With ωB97X-D3(BJ), we obtain for gaseous TeO2(OH)⁻ (singlet, anion of: hydroxodioxotellurium) a shortest Te–O bond length (central atom to ligand) of 1.805 Å, a maximum Te–O distance (central atom to ligand) of 1.992 Å, a min ∠O-Te-O of 96 degrees and a maximum bond angle θ(O-Te-O) of 108 degrees.